Calculated properties

Be4NaP3 in R-3m was studied in GGA-PBEsol, where its bulk modulus equals 70 GPa.